With BLYP, we obtain for Sr₃In₄O₉ (space group R3) (remark: doubtful: it includes the strain energy of another functional's geometry) a formation energy from the elements of -2.07 eV atom⁻¹.

With mBEEF, we obtain for Hf₂ZrSe₅S (space group Cm) a formation energy from the elements of -1.38 eV atom⁻¹.

Calculations on RuCuAl₆ (space group Fm-3m) with r²SCAN yield a volume per atom of 14.3 A^3/atom.

With HSE06, we obtain for Hg₇Sn (space group Fm-3m) a DOS within ~0.2 eV of E_F of 0.293 states/eV per atom.